We ran r2SCAN on a neutral Si vacancy (site 2 of 2) in W2TiSi2C5 in R3m (40-atom cell, from the pure elements) and found that its formation energy is 3.64 eV. We ran optB88-vdW on a slab model of the (010) surface of Sr3PdCu (slab thickness of about 8 Å, surface indexed in the ordered cell) and found that its work function is 2.80 eV. When ordered In0.625Al0.375P0.875As0.125 in R3m, rhombohedral is calculated with MS-PBEl, the theoretical widest gap near the Fermi level is 1.002 eV and the theoretical gap between filled and empty levels is 1.002 eV. When a neutral niobium vacancy (12-fold site) in Nb3VRu4 in P4/mmm, tetragonal (32-atom simulation cell) is calculated with TM, the density of states within about 0.4 eV of the Fermi level is 0.916 states/eV per atom. When a zinc substitutional on lithium (6-fold site) in Li2MgCoF6 in R3, rhombohedral (1 out of 8) is calculated with PBEsol, the substitution energy is 3.23 eV. We ran PET-OMat-S (machine-learned potential) on a neutral tellurium vacancy (site 2 of 2) in Y6Si2PTe3 in C2/m, monoclinic (relative to the pure elements, supercell of 36 atoms) and found that its formation energy is 3.62 eV. We ran r2SCAN on the (100) surface of CdHg4Te5 in Imm2 (6.9 Å film) (remark: doubtful: the cells may differ in a second way, such as a distortion that only some of them made, so their differences needn't come from the stated change) and found that its ionization energy is 5.15 eV. We ran vdW-DF-C09 on the (311) palladium surface in Fm-3m, cubic (slab thickness = 10.5 Å) and found that its density of states within about 0.2 eV of the Fermi level is 2.225 states/eV per atom. We ran r2SCAN on YMn2PN in Cmcm, orthorhombic and found that its volume is 13.4 Å³ per atom. When the (11-20) Hf2ZrNbN3 surface in R3m, rhombohedral (slab thickness = 7.9 Å) is calculated with r2SCAN, the work function is 3.37 eV. When a slab model of the (111) surface of YbTl3 (t ≈ 8 Å, outermost Tl atoms replaced with In) is calculated with HSE06, the work function is 3.62 eV. When the (11-20) InSbTe2 surface in R3m, rhombohedral (slab thickness = 8.6 Å) is calculated with WC, the electron affinity is 3.94 eV.